DFT results

At the DD-RSH-CAM level, an Y-on-Ga substitution in monoclinic ordered Ga0.125Al0.875N (Cm) (ordered alloy) shows an emission width at 300 K (electron capture at charge +1) of 0.61 eV. According to HSE06 on r2SCAN+rVV10 geometries, a substrate-free HfO2 film with a thickness of 6 cation layers, cut parallel to the (001) plane of the polar Pca21 crystal (polarization along c, 1 OH⁻ adsorbed on the positive surface and 1 H⁺ on the negative surface per 26 Å² cell) (remark: not checked against measurements; sensitive to the arrangement of H; the k-mesh can miss a band edge) has an ionisation energy (polarization's positive face) of 7.30 eV, an ionisation energy (polarization's negative face) of 7.13 eV, an electron affinity (polarization's positive face) of 2.28 eV, an electron affinity (polarization's negative face) of 2.11 eV and a calculated band gap (counting any surface states) of 5.02 eV.